{"compound": "Al2SeS", "space_group": "R3m", "method": "PBE+D3(BJ)", "atomic volume [Å^3/atom]": 22.9}
{"compound": "NiPd2IrGe4", "space_group": "Pm", "method": "MACE-MPA-0 (machine-learned potential)", "formation enthalpy [eV per atom]": -0.37}